Simulation summary

CrCu<sub>3</sub>La<sub>2</sub>P<sub>4</sub> (#115), at the lattice parameters of La<sub>2</sub>CrIr<sub>3</sub>P<sub>4</sub>; GGA-PBEsol (remark: doubtful); near-Fermi-level density of states (DOS, window half-width ≈ 0.2 eV) 0.457 states/eV per atom
Br<sub>6</sub>GaTi (#148); GGA-PBEsol; near-Fermi-level density of states (DOS, window half-width ≈ 0.2 eV) 0.308 states/eV per atom; polycrystalline shear modulus in the Voigt-Reuss-Hill approximation 19.96 GPa; polycrystalline Young's modulus (Hill) 47.71 GPa; stiffness matrix element C11 45.91 GPa; stiffness matrix element C12 7.79 GPa; stiffness matrix element C13 17.89 GPa
PbCu3O2Se2 (Fmm2); rMS-RPBEl; near-Fermi-level density of states (DOS, window half-width ≈ 0.2 eV) 0.306 states/eV per atom
ε-OTi, (0001) in-plane biaxial strain of -1.5%; vdW-DF3-opt1 (remark: doubtful: the average over energy may be far from the value at the Fermi level itself, and can even change the other way); near-Fermi-level density of states (DOS, window half-width ≈ 0.2 eV) 0.161 states/eV per atom
CoHf<sub>2</sub>Zr (#36), [100] axis strained uniaxially by -0.8%; HISS; near-Fermi-level density of states (DOS, window half-width ≈ 0.2 eV) 0.682 states/eV per atom; E(ε) − E(0) 0.907 meV atom⁻¹; uniaxial stress (tension positive) -1.921 GPa
NiPd<sub>4</sub>RuSi<sub>3</sub> (#38); HSE; near-Fermi-level density of states (DOS, window half-width ≈ 0.2 eV) 0.321 states/eV per atom
C<sub>4</sub>Nb<sub>3</sub> (#71); rMS-RPBEl; near-Fermi-level density of states (DOS, window half-width ≈ 0.2 eV) 0.437 states/eV per atom
V5Mn4Cu (P4/mmm), at 9 GPa; optB86b-vdW; near-Fermi-level density of states (DOS, window half-width ≈ 0.2 eV) 0.562 states/eV per atom
Al<sub>2</sub>MoTi<sub>3</sub> (#123), pressure: 2 GPa; HSE (remark: doubtful: the run may have ended in a false, metastable or unconverged electronic or spin state); near-Fermi-level density of states (DOS, window half-width ≈ 0.2 eV) 0.333 states/eV per atom
Al<sub>4</sub>Co<sub>2</sub>Mn (#166); HSE; near-Fermi-level density of states (DOS, window half-width ≈ 0.2 eV) 0.273 states/eV per atom; spin polarization ratio near the Fermi energy -35.25 %; largest atomic spin magnetic moment 3.643 Bohr magnetons
CHf<sub>3</sub>N<sub>2</sub>Nb (#44), [001] axis strained uniaxially by -0.5%; SOGGA11; near-Fermi-level density of states (DOS, window half-width ≈ 0.2 eV) 0.429 states/eV per atom; E(ε) − E(0) 0.483 meV atom⁻¹; uniaxial stress (tension positive) -1.936 GPa
Ag<sub>3</sub>Co<sub>2</sub>InRu<sub>4</sub> (#38); HSE; near-Fermi-level density of states (DOS, window half-width ≈ 0.2 eV) 0.404 states/eV per atom; spin polarization ratio near the Fermi energy -17.57 %; largest atomic spin magnetic moment 2.300 Bohr magnetons
Pt<sub>7</sub>Ta (#225), at the lattice parameters of TaIr<sub>7</sub>; MS2; near-Fermi-level density of states (DOS, window half-width ≈ 0.2 eV) 0.883 states/eV per atom
Ca6AlSnO2 (Fm-3m); GGA-PBEsol; near-Fermi-level density of states (DOS, window half-width ≈ 0.2 eV) 0.623 states/eV per atom
AgCu<sub>3</sub>Ge<sub>4</sub>Zr<sub>2</sub> (#21), at the lattice parameters of Zr<sub>2</sub>Cu<sub>3</sub>AgSi<sub>4</sub>; DFT-LDA; near-Fermi-level density of states (DOS, window half-width ≈ 0.2 eV) 0.284 states/eV per atom
Ga<sub>3</sub>La<sub>3</sub>Pd<sub>2</sub>Rh (#189); GGA-PBEsol; near-Fermi-level density of states (DOS, window half-width ≈ 0.2 eV) 0.564 states/eV per atom
TeTi<sub>7</sub> (#225), pressure: 12 GPa; LDA (VWN); near-Fermi-level density of states (DOS, window half-width ≈ 0.2 eV) 1.272 states/eV per atom
AsC<sub>2</sub>SeTi<sub>4</sub> (#187); optB86b-vdW; near-Fermi-level density of states (DOS, window half-width ≈ 0.2 eV) 0.466 states/eV per atom
CGaMoTi (#164), at the lattice parameters of MoCrGaC; HSE; near-Fermi-level density of states (DOS, window half-width ≈ 0.2 eV) 0.198 states/eV per atom
oP10-B<sub>4</sub>Fe, (001) in-plane biaxial strain of -1.5%; r2SCAN+rVV10; near-Fermi-level density of states (DOS, window half-width ≈ 0.2 eV) 0.332 states/eV per atom
Si<sub>6</sub>Sr (#123); AM05; near-Fermi-level density of states (DOS, window half-width ≈ 0.2 eV) 0.543 states/eV per atom
Rh<sub>2</sub>Ta (#71); GGA-PBEsol; near-Fermi-level density of states (DOS, window half-width ≈ 0.2 eV) 1.053 states/eV per atom; average v<sub>F</sub> 3.205 10⁵ m/s; polycrystalline shear modulus in the Voigt-Reuss-Hill approximation 90.51 GPa; polycrystalline Young's modulus (Hill) 243.9 GPa; Poisson's ratio (Voigt–Reuss–Hill average) 0.347; aggregate compressional wave velocity V<sub>P</sub> 5.171 km/s
C<sub>2</sub>In<sub>4</sub>SeSn (#187); r²SCAN; near-Fermi-level density of states (DOS, window half-width ≈ 0.2 eV) 0.195 states/eV per atom
Al4Bi2SeS (I-4m2); r2SCAN+D3(BJ); near-Fermi-level density of states (DOS, window half-width ≈ 0.2 eV) 0.265 states/eV per atom
ordered Hf<sub>0.4</sub>Zr<sub>0.6</sub>N (#139); DFT-LDA; near-Fermi-level density of states (DOS, window half-width ≈ 0.2 eV) 0.324 states/eV per atom
Fe<sub>2</sub>GeMn<sub>4</sub>Si (#115), (001) in-plane biaxial strain of -3.6%; TM (remark: doubtful); near-Fermi-level density of states (DOS, window half-width ≈ 0.2 eV) 0.392 states/eV per atom; spin polarization ratio near the Fermi energy 71.70 %; largest atomic spin magnetic moment 2.335 Bohr magnetons
Al<sub>4</sub>CuNi<sub>5</sub> (#123), at the lattice parameters of Ni<sub>5</sub>CuGa<sub>4</sub>; r²SCAN; near-Fermi-level density of states (DOS, window half-width ≈ 0.2 eV) 0.449 states/eV per atom
TiCo3B2 (P6/mmm); GGA-PBEsol; near-Fermi-level density of states (DOS, window half-width ≈ 0.2 eV) 0.603 states/eV per atom; spin polarization ratio near the Fermi energy 4.69 %; polycrystalline shear modulus in the Voigt-Reuss-Hill approximation 146.2 GPa; polycrystalline Young's modulus (Hill) 371.3 GPa; stiffness matrix element C11 452.4 GPa; stiffness matrix element C12 123.2 GPa
InScZr<sub>4</sub> (#65); r²SCAN; near-Fermi-level density of states (DOS, window half-width ≈ 0.2 eV) 1.052 states/eV per atom
Ni<sub>4</sub>ScZn (#216); GGA-PBEsol; near-Fermi-level density of states (DOS, window half-width ≈ 0.2 eV) 0.622 states/eV per atom
V3Al (P4/mmm); HSE; near-Fermi-level density of states (DOS, window half-width ≈ 0.2 eV) 0.469 states/eV per atom; average v<sub>F</sub> 3.181 10⁵ m/s; ΔE (vs. P63/mmc phase) -77.37 meV atom⁻¹
WTiSi3C5 (P3m1); DFT-LDA; near-Fermi-level density of states (DOS, window half-width ≈ 0.2 eV) 0.339 states/eV per atom